WOS2 (No. 31) | HSE | theoretical minimum vertical gap between the valence and conduction bands: 1.49 eV
CsPd5Pb3 (P4/mmm), (001) surface | r²SCAN | work function Φ: 1.18 eV
SrCuSb (P63/mmc) | HSE | theoretical band-gap energy: 0.40 eV
W10ZnC10 (No. 156) | r²SCAN | cell volume per atom: 10.8 A^3/atom
CsAc2Ag5Sn (No. 187) | r²SCAN | net magnetization: 0.00 μB per atom
monoclinic GaTe (C2/m) | HSE06+D3 | theoretical minimum vertical gap between the valence and conduction bands: 1.56 eV | crystal density: 5.75 g/cm^3 | formation energy ΔE_cp relative to the most competing phases: -68 meV atom⁻¹; vs observed: band gap = 1.66 eV (layered, 300 K), density = 5.44 g/cm³ (monoclinic)
CsBCl4 (Pnma) | r²SCAN+rVV10 | enthalpy of formation: -1.65 eV atom⁻¹; vs observed: CsBCl4 (phase not stated): formation enthalpy = -225 kcal/mol, or -1.626 eV/atom
CuAlI4 (No. 82) | the study of doping limits (r²SCAN, against HSE06's band edges) | p-type pinning energy relative to the VBM: -0.06 eV | depth of the n-type pinning level below the bottom of the conduction band: 2.32 eV
HfO(TeO3) (No. 14), (1 0 0) surface plane | r²SCAN+rVV10 | semilocal IP: 5.81 eV | semilocal electron affinity χ = E_vac − E_C: 1.83 eV
+0.3% strained GaAs with Si doping of 5 × 10¹⁶ cm⁻³ | VASP (PBEsol) | E_bind: 22.6 meV | RMS radius: 4.32 nm | temperature at which carriers freeze out: 103 K
Li2ZnCl4 (Fd-3m) | DD-RSH-CAM with spin-orbit coupling | theoretical band-gap energy: 7.82 eV
Cs4Li3F7 (C2) | r²SCAN | crystal density: 4.02 g/cm^3 | formation energy ΔE_cp relative to the most competing phases: 26 meV atom⁻¹ | E_coh: 3.94 eV atom⁻¹